Calculated properties

r²SCAN+rVV10 gives the reaction H* + H* → H2(g) (recombinative desorption) at the two atoms of one dimer (Si-H and Si-H) on H-covered Si(001)-2×1, strained by +1.5% in its plane (2.44 nm² surface cell) a H-H distance at the transition state (a bond that the reaction forms) of 0.95 Å, a Si-H distance at the transition state (a bond that the reaction breaks, shorter of two) of 1.70 Å, a Si-H distance at the transition state (a bond that the reaction breaks, longer of two) of 2.13 Å and a lower bound on the transition state's imaginary frequency of 788 cm-1. r²SCAN+rVV10 gives the reaction Ge-H* + aniline → Ge-NHPh* + H2 on Si0.5Ge0.5(100), with OH on each dimer's Si and H on its Ge, on alternate sides of the row (1.22 nm² cell) (remark: one random arrangement of the alloy) a H-H distance at the transition state (a bond that the reaction forms) of 1.67 Å, a N-Ge distance at the transition state (a bond that the reaction forms) of 2.12 Å, a Ge-H distance at the transition state (a bond that the reaction breaks) of 2.30 Å, a N-H distance at the transition state (a bond that the reaction breaks) of 1.04 Å and a lower bound on the transition state's imaginary frequency of 253 cm-1. r²SCAN+rVV10 gives the reaction H* + H* → H2(g) (recombinative desorption) at an atom of a step's edge and a top atom bonded to it (Si-H and C-H) on step-and-terrace 4H-SiC(000-1) surface, H-covered, with a step height of one bilayer (2.62 nm² surface cell) a H-H distance at the transition state (a bond that the reaction forms) of 0.93 Å, a Si-H distance at the transition state (a bond that the reaction breaks) of 1.77 Å, a C-H distance at the transition state (a bond that the reaction breaks) of 1.73 Å and a lower bound on the transition state's imaginary frequency of 1024 cm-1. r²SCAN+rVV10 predicts that the reaction O-H* + SiHCl3 → O-SiCl3* + H2 (first ligand exchange) on a-SiO<sub>2</sub> (4.1 OH/nm²) (1.45 nm² supercell) (remark: one patch of a glass that a learned potential made) has a H-H distance at the transition state (a bond that the reaction forms) of 1.47 Å, a Si-O distance at the transition state (a bond that the reaction forms) of 1.74 Å, a H-O distance at the transition state (a bond that the reaction forms) of 1.08 Å, a O-H distance at the transition state (a bond that the reaction breaks, shorter of two) of 1.00 Å, a O-H distance at the transition state (a bond that the reaction breaks, longer of two) of 1.37 Å and a Si-H distance at the transition state (a bond that the reaction breaks) of 1.53 Å. r²SCAN+rVV10 predicts that the reaction H2 → H* + H* on bare Mo(110) (1.12 nm² cell) has a H-H distance at the transition state (a bond that the reaction breaks) of 1.06 Å, a lower bound on the transition state's imaginary frequency of 772 cm-1 and a zero-point correction to the transition-state energy (relative to the separated reactants) of -0.01 eV. r²SCAN+rVV10 predicts that the reaction H* + H* → H2(g) (recombinative desorption) at neighbouring atoms of two dimers in one row (Si-H and Ge-H) on otherwise clean Si0.75Ge0.25(001)-2×1, strained to the lattice of Si (−1.0%) (2.36 nm² cell) (remark: one random arrangement of the alloy) has a H-H distance at the transition state (a bond that the reaction forms) of 0.97 Å, a Si-H distance at the transition state (a bond that the reaction breaks) of 1.81 Å, a Ge-H distance at the transition state (a bond that the reaction breaks) of 1.92 Å and a lower bound on the transition state's imaginary frequency of 537 cm-1. r²SCAN+rVV10 gives the reaction SiH2* → Si* + H2(g) (elimination from an adsorbed fragment; the group's H leaves with one of its own H atoms) bridging neighbouring atoms of two dimers in one row (Ge and Ge) on clean Ge(001)-(2×1) apart from the reaction site (2.56 nm² surface cell) a H-H distance at the transition state (a bond that the reaction forms) of 1.06 Å, a Si-H distance at the transition state (a bond that the reaction breaks, shorter of two) of 1.59 Å, a Si-H distance at the transition state (a bond that the reaction breaks, longer of two) of 1.65 Å and a lower bound on the transition state's imaginary frequency of 971 cm-1. r²SCAN+rVV10 gives the reaction NH2* + H* → NH* + H2(g) (elimination from an adsorbed fragment; the group's H leaves with the other site's H) at two neighbouring top atoms (Ga-NH2 and Ga-H) on otherwise H-covered GaN(0001) (H on three top atoms in four, 1.05 nm² cell) (remark: the surface rearranged as it relaxed) a H-H distance at the transition state (a bond that the reaction forms) of 0.81 Å, a N-H distance at the transition state (a bond that the reaction breaks) of 1.91 Å, a Ga-H distance at the transition state (a bond that the reaction breaks) of 1.98 Å and a lower bound on the transition state's imaginary frequency of 452 cm-1. r²SCAN+rVV10 gives the reaction N-H* + SiH2(NEt2)2 → N-SiH(NEt2)2* + H2 (first ligand exchange) on β-Si<sub>3</sub>N<sub>4</sub>(0001) (NH<sub>2</sub>: 6.0/nm², NH: 6.0/nm²) (1.50 nm² supercell) a H-H distance at the transition state (a bond that the reaction forms) of 1.05 Å, a Si-N distance at the transition state (a bond that the reaction forms) of 1.84 Å, a N-H distance at the transition state (a bond that the reaction breaks) of 1.28 Å, a Si-H distance at the transition state (a bond that the reaction breaks) of 1.86 Å and a lower bound on the transition state's imaginary frequency of 1263 cm-1.